Computed values

| Compound | Space group | System | Method | Remark | Result |
|---|---|---|---|---|---|
| 3R-NbSe2 | R3m, No. 160 | - | rev-vdW-DF2 | - | N(E) within ~0.4 eV of E_F 0.742 states/eV per atom |
| AuAlS2 | C2/c | (001) surface, 11.7 Å film | HSE06 | - | conduction band minimum below the vacuum level 3.67 eV |
| PbCdSe2 | C2/m | In substituting for Pb (site 1 of 2), 1 in 12 | rev-vdW-DF2 | doubtful: it includes the strain energy of another functional's geometry | energy of substitution 0.45 eV |
| In5NP4 | Cm, No. 8 | neutral point defect Va_In (site 2 of 5), 30-atom cell | HSE06 | - | calculated ε(lowest unoccupied) − ε(highest occupied) 0.000 eV |
| Y5Ge6 | Cmmm | - | LDA | - | N(E) within ~0.4 eV of E_F 0.477 states/eV per atom |
| ordered Sb2S1.5Se1.5 | Pmc2_1, No. 26 | - | r2SCAN+D3(BJ) | - | volume per atom 25.7 Å³ per atom |
| ordered InP0.5Sb0.5 | P-3m1, No. 164 | neutral point defect In_P (site 2 of 2), 36-atom cell, from the pure elements | PET-OMat-S (machine-learned potential) | - | defect formation enthalpy ΔH_f 0.37 eV |
| TaSi2 | P3_112, No. 151 | point defect Mn_Ta, 1 in 9 | PBEsol | - | energy of substitution 1.13 eV |
| Tl2BeSiTe4 | I-42m, No. 121 | (100) facet, 4.2 Å film | r2SCAN+SOC | doubtful: it includes the strain energy of another functional's geometry | surface energy σ 0.23 J/m2 |
| Ca2BaP2 | P-3m1, No. 164 | (10-11) facet, 10.8 Å film | PET-OMAD-S (machine-learned potential) | - | surface energy σ 0.44 J/m2 |
| ZnCsAs | C2/m, No. 12 | (010) facet, 8.3 Å film | PBEsol | - | calculated smallest direct gap 0.672 eV |
| VNb2TaN4 | P-6m2, No. 187 | neutral point defect Va_V, 32-atom cell, from the pure elements | r²SCAN | - | defect formation enthalpy ΔH_f 4.13 eV |
| Cs2Zn2STe2 | C2/m | (010) surface, 11.0 Å film | PBEsol | - | ionization potential 4.48 eV |
| Pd4Au3 | - | (001) film, about 10 Å thick ({110} on the underlying cubic axes) | HSE06 | - | calculated electronic band gap 0.00 eV |
| FeUGe | P2_1/m, No. 11 | - | PBEsol | - | N(E) within ~0.4 eV of E_F 1.473 states/eV per atom; spin polarisation near the Fermi level 31.20 %; max. atomic spin moment m_s 1.368 μB |
| LaPd2Au | Pmma | Hf substituting for La, 1 in 8 | PBEsol+DMFT | doubtful: differences from other cells or methods may come from unequal k-meshes, smearings or other settings | max. instantaneous d moment 0.724 μB |
| CaNbB4 | P6/mmm | - | PBEsol | - | C33 363.8 GPa; C44 168.4 GPa; ν (Hill average) 0.132; polycrystalline longitudinal elastic wave velocity v_l 9.704 km s⁻¹; polycrystalline transverse sound velocity 6.318 km s⁻¹; Debye temperature from elastic constants 949.4 K |
| ZnCuLaMg | F-43m, No. 216 | (110) facet, 12.2 Å film | MS-PBEl | - | N(E) within ~0.2 eV of E_F 0.584 states/eV per atom |
| MoTaS3Se | P3m1, No. 156 | point defect Sb_Se (next to 3 Ta), 1 in 6 | rVV10 | - | N(E) within ~0.4 eV of E_F 0.383 states/eV per atom |
| Ga7P2As5 | I-4m2, No. 119 | point defect Sb_As (site 3 of 3), 1 in 10 | PBEsol | - | calculated width of the largest electronic gap close to E_F 0.579 eV; calculated ε(lowest unoccupied) − ε(highest occupied) 0.579 eV |
| Tl2CO3 | C2/m | neutral Tl vacancy (4-fold site), 36-atom cell | WC | - | total magnetic moment per cell 0.998 μB; max. atomic spin moment m_s 0.269 μB |
| CuNiScMg | F-43m, No. 216 | - | PET-OMat-S (machine-learned potential) | - | G_VRH 35.15 GPa; E_Hill 93.36 GPa; C11 119.4 GPa; C12 75.91 GPa; C44 48.50 GPa; ν (Hill average) 0.328 |
| PbFCl-type EuOCl | - | neutral point defect Li_i, 24-atom cell | HSE12 | - | total magnetic moment per cell 49 μB; max. atomic spin moment m_s 6.088 μB |
| CuNiSc | Cmcm, No. 63 | - | r2SCAN+rVV10 | - | N(E) within ~0.2 eV of E_F 0.664 states/eV per atom |